When a defect pair of a substitutional Mg impurity at the Hf site and a substitutional W impurity at the Hf site in HfZrO4 in Pc, #7 (polar orthorhombic phase, Hf and Zr in alternate (001) planes, charge -2, spin 1, about C1 symmetry, nucleus: Zr with 7 O at 2.07 to 2.31 Å, 3.4 Å from the atom with the most spin) is calculated with DD-PBE0 on HSE06 geometries, the Voronoi spin population of the atom is 0.007 electrons.
When a defect pair of a substitutional Ca impurity at the Hf site and a substitutional N impurity at the O site in m-HfO2 (charge +2, spin 1/2, on the O site with 3 Hf at a mean 2.08 Å, about C1 symmetry, nucleus: Hf with 6 O at 2.01 to 2.24 Å, 3.14 Å from the atom with the most spin) is calculated with DD-PBE0 on HSE06 geometries, the Voronoi spin population of the atom is 0.009 electrons.
When a defect pair of a substitutional B impurity at the C site and a substitutional B impurity at the C site in 3C-SiC (3C polytype, charge +1, spin 1/2, about Cs symmetry, nucleus: Si with 3 C at 1.88 to 1.89 Å and 1 B at 1.94 Å, 1.94 Å from the atom with the most spin, mean of 2 alike) is calculated with HSE06 (remark: probably depends on the cell's size), the Voronoi spin population of the atom is 0.001 electrons, the s-orbital spin population in the atom's PAW sphere is -0.001 electrons, the spin-up minus spin-down p occupation in the atom's PAW sphere is -0.001 electrons and the integrated d spin density inside the atomic PAW sphere is 0.003 electrons.
When a defect pair of Au on a lattice site and Sn on a lattice site in Si-I (charge +1, spin 1, about C3v symmetry, nucleus: Si with 4 Si at 2.34 to 2.36 Å, 3.91 Å from the atom with the most spin, mean of 6 alike) is calculated with DD-PBE0 on HSE06 geometries (remark: the ground state is unsure), the Voronoi spin population of the atom is 0.036 electrons.
When Co on a lattice site in Ge-I (at the measured lattice, charge -1, spin 1, about C3v symmetry, nucleus: Ge with 4 Ge at 2.44 to 2.45 Å, 6.18 Å from the atom with the most spin, mean of 6 alike) is calculated with r2SCAN on HSE06 geometries (remark: sensitive to the k-mesh), the Voronoi spin population of the atom is 0.014 electrons.